{"formula": "orthorhombic barium indium tin sulfide (Ba2InSnS5)", "sg": "Cmc21", "xc": "r2SCAN+rVV10", "electron occupation of the 5p subshell per barium atom": 6.0, "DOS-weighted average of E − EF over occupied Ba 5p states [eV]": -13.54, "electron occupation of the 5s subshell per indium atom": 1.1, "DOS-weighted average of E − EF over occupied In 5s states [eV]": -6.60, "electron occupation of the 5p subshell per indium atom": 1.5, "electron occupation of the 5s subshell per tin atom": 1.4}
{"formula": "Ni3Sb2S2", "sg": "I213", "xc": "DFT-r2SCAN", "electron occupation of the 3d subshell per nickel atom": 8.8, "DOS-weighted average of E − EF over occupied Ni 3d states [eV]": -2.35, "electron occupation of the 5s subshell per antimony atom": 1.8, "DOS-weighted average of E − EF over occupied Sb 5s states [eV]": -9.64, "electron occupation of the 5p subshell per antimony atom": 3.2, "DOS-weighted average of E − EF over occupied Sb 5p states [eV]": -3.82}
{"formula": "rhombohedral cesium thallium zinc chloride (CsTl2Zn2Cl7)", "sg": "R32", "xc": "r2SCAN+rVV10", "electron occupation of the 5p subshell per cesium atom": 6.0, "occupied Cs 5p band center relative to the valence band maximum [eV]": -5.99, "electron occupation of the 6s subshell per thallium atom": 1.9, "occupied Tl 6s band center relative to the valence band maximum [eV]": -2.76, "electron occupation of the 6p subshell per thallium atom": 0.8, "electron occupation of the 3d subshell per zinc atom": 10}
{"formula": "tetragonal intermetallic PdIn4", "sg": "I4/mmm", "xc": "DFT-r2SCAN", "electron occupation of the 4d subshell per palladium atom": 9.3, "DOS-weighted average of E − EF over occupied Pd 4d states [eV]": -3.48, "electron occupation of the 5s subshell per indium atom": 1.1, "DOS-weighted average of E − EF over occupied In 5s states [eV]": -5.32, "electron occupation of the 5p subshell per indium atom": 1.9, "DOS-weighted average of E − EF over occupied In 5p states [eV]": -2.97}
{"formula": "monoclinic scandium chromium cobalt carbide (Sc2Cr4Co3C3)", "sg": "C2/c", "xc": "DFT-r2SCAN", "electron occupation of the 2p subshell per carbon atom": 3.2, "DOS-weighted average of E − EF over occupied C 2p states [eV]": -4.33}
{"formula": "tetragonal Ca6N2Te3", "sg": "I4/mmm", "xc": "r2SCAN+rVV10", "electron occupation of the 2p subshell per nitrogen atom": 4.9, "occupied N 2p band center relative to the valence band maximum [eV]": -0.76, "electron occupation of the 5s subshell per tellurium atom": 1.8, "occupied Te 5s band center relative to the valence band maximum [eV]": -11.02, "electron occupation of the 5p subshell per tellurium atom": 5.3, "occupied Te 5p band center relative to the valence band maximum [eV]": -2.66}
{"formula": "LaZrNbN3", "sg": "P21/m", "xc": "DFT-r2SCAN", "electron occupation of the 5d subshell per lanthanum atom": 1.6, "DOS-weighted average of E − EF over occupied La 5d states [eV]": -3.39, "electron occupation of the 4f subshell per lanthanum atom": 0.3, "DOS-weighted average of E − EF over occupied La 4f states [eV]": -2.47, "electron occupation of the 4d subshell per zirconium atom": 2.3, "DOS-weighted average of E − EF over occupied Zr 4d states [eV]": -3.52}
{"formula": "CrTiO3(OH)", "sg": "Pmc21", "xc": "r2SCAN+U", "electron occupation of the 3d subshell per chromium atom": 4.0, "occupied Cr 3d band center relative to the valence band maximum [eV]": -2.39, "electron occupation of the 3d subshell per titanium atom": 1.9, "occupied Ti 3d band center relative to the valence band maximum [eV]": -4.03, "electron occupation of the 2p subshell per oxygen atom": 5.0, "occupied O 2p band center relative to the valence band maximum [eV]": -3.63}